First-principles data

Task: estimate the PBEsol result for Ni2ReTi3 (P4/mmm).
Answer: DOS within ~0.2 eV of E_F 1.052 states/eV per atom, G_VRH 63.17 GPa, E_VRH 170.7 GPa, second-order elastic constant C11 304.7 GPa, second-order elastic constant C12 136.1 GPa and second-order elastic constant C13 152.5 GPa

Q: What does optB86b-vdW give for TiRu2NiAl2 (Cmmm) (on the lattice of TiRu2RhAl2)?
A: The DOS within ~0.2 eV of E_F is 0.276 states/eV per atom.

Q: What does PBEsol give for Ti5In (P-62m) (-1% biaxial strain in the (0001) plane)?
A: The DOS within ~0.2 eV of E_F is 0.925 states/eV per atom, the strain energy per atom is 2.499 meV atom⁻¹ and the average in-plane stress (tensile positive) is -2.355 GPa.

Q: What does r2SCAN give for AlCuCa (P-6m2)?
A: The DOS within ~0.2 eV of E_F is 0.573 states/eV per atom, the mean Fermi speed is 6.728 10⁵ m/s, the unscreened plasma energy averaged over polarisation directions is 6.320 eV, the ħω_p,ab is 6.479 eV, the free-carrier plasma energy in the c direction is 5.989 eV and the ρ_0λ averaged over transport directions is 9.855 10⁻¹⁶ Ω m².

Task: estimate the mBEEF result for NbHfSi2C4 (P3m1) (biaxially strained by -0.75% in the (0001) plane).
Answer: DOS within ~0.2 eV of E_F 0.357 states/eV per atom, strain energy per atom 1.721 meV atom⁻¹ and average in-plane stress (tensile positive) -2.790 GPa

Q: What does r2SCAN give for VFe (Pm-3m) (remark: doubtful)?
A: The DOS within ~0.2 eV of E_F is 0.871 states/eV per atom, the mean Fermi speed is 3.692 10⁵ m/s, the spin polarization near the Fermi level is 22.49 % and the maximum atom-resolved spin moment is 2.506 μB.
Measurements on VFe (Pm-3m) find an ordered moment of 0.91 μB (for Fe, ordered alloy, average Fe moment).

Task: estimate the PBEsol result for eta-Sn4Au (Ccce) (under uniaxial strain of -1.5% in the [100] direction).
Answer: DOS within ~0.2 eV of E_F 0.428 states/eV per atom and σ_uniaxial (tensile > 0) -1.000 GPa

Q: What does optB86b-vdW give for ZnAu3 (P-6m2)?
A: The DOS within ~0.2 eV of E_F is 0.311 states/eV per atom, the mean Fermi speed is 9.690 10⁵ m/s, the G_VRH is 24.86 GPa, the E_VRH is 70.41 GPa, the second-order elastic constant C11 is 159.1 GPa and the second-order elastic constant C12 is 128.1 GPa.

Task: estimate the revTPSS result for ZnPt3CaSr (R3m) (under 5 GPa).
Answer: DOS within ~0.2 eV of E_F 0.275 states/eV per atom

Task: estimate the BEEF-vdW result for MgSc2CSn (P4/mmm).
Answer: DOS within ~0.2 eV of E_F 0.150 states/eV per atom

Q: What does BEEF-vdW give for MoSiB4 (Immm)?
A: The DOS within ~0.2 eV of E_F is 0.262 states/eV per atom.

Q: What does vdW-DF3-opt1 give for tantalum tetrafluoride (I4/mmm) ((001) biaxial strain, ε_∥ = -3%, ε_⊥ = 0)?
A: The DOS within ~0.2 eV of E_F is 0.560 states/eV per atom, the strain energy per atom is 28.80 meV atom⁻¹ and the average in-plane stress (tensile positive) is -13.03 GPa.

Q: What does vdW-DF3-opt1 give for TiVSiC3 (P3m1) ([11-20]–[1-100] shear strain: +1.2%)?
A: The DOS within ~0.2 eV of E_F is 0.436 states/eV per atom.

Task: estimate the SG4 result for Cu4W (I4/mmm).
Answer: DOS within ~0.2 eV of E_F 0.412 states/eV per atom

Task: estimate the HSEsol result for VWRhPt (Pmmm).
Answer: DOS within ~0.2 eV of E_F 0.385 states/eV per atom, mean Fermi speed 7.453 10⁵ m/s, G_VRH 182.2 GPa, E_VRH 459.9 GPa, Poisson's ratio ν_H in the Hill approximation 0.262 and longitudinal sound velocity v_l (polycrystalline) 5.949 km/s

Task: estimate the PBEsol result for DyZr2N3 (P-3m1).
Answer: DOS within ~0.2 eV of E_F 1.122 states/eV per atom, spin polarization near the Fermi level -77.50 % and maximum atom-resolved spin moment 4.732 μB

Task: estimate the HSE06 result for Zn4Li5 (P-3m1).
Answer: DOS within ~0.2 eV of E_F 0.295 states/eV per atom

Task: estimate the r2SCAN result for Hf4AlN4 (I4/m) (under 8 GPa).
Answer: DOS within ~0.2 eV of E_F 0.389 states/eV per atom

Task: estimate the HSE06 result for Ru3WTa4 (I4/mmm).
Answer: DOS within ~0.2 eV of E_F 0.551 states/eV per atom

Task: estimate the PBEsol result for D022 Ni3W.
Answer: DOS within ~0.2 eV of E_F 0.677 states/eV per atom, mean Fermi speed 3.131 10⁵ m/s, G_VRH 111.6 GPa, E_VRH 295.2 GPa, second-order elastic constant C11 365.9 GPa and second-order elastic constant C12 253.1 GPa

Q: What does PBEsol give for RhMo (P-6m2) (constrained to the RuRh lattice)?
A: The DOS within ~0.2 eV of E_F is 0.844 states/eV per atom and the mean Fermi speed is 5.277 10⁵ m/s.

Q: What does PBEsol give for InMg3Ba2 (R-3m)?
A: The DOS within ~0.2 eV of E_F is 0.832 states/eV per atom, the G_VRH is 16.14 GPa, the E_VRH is 40.37 GPa, the second-order elastic constant C11 is 49.59 GPa, the second-order elastic constant C12 is 17.56 GPa and the second-order elastic constant C13 is 14.90 GPa.

Q: What does HSE06+D3(BJ) give for TiHfSe2Te2 (P2/m) (under uniaxial strain of -2% in the [010] direction)?
A: The DOS within ~0.2 eV of E_F is 0.171 states/eV per atom, the strain energy per atom is 2.763 meV atom⁻¹ and the σ_uniaxial (tensile > 0) is -1.102 GPa.

Task: estimate the PBEsol result for rutile-type ruthenium(IV) oxide (biaxially strained by -1.5% in the (110) plane).
Answer: DOS within ~0.2 eV of E_F 0.592 states/eV per atom, strain energy per atom 10.61 meV atom⁻¹ and average in-plane stress (tensile positive) -11.34 GPa